CaRh2GaGe (I4mm); r²SCAN; bulk modulus: 106 GPa
C24H12F8I2N6O2 (P-1); r²SCAN+rVV10; I quadrupolar coupling magnitude: 2217 MHz; highest-frequency I NQR line: 663 MHz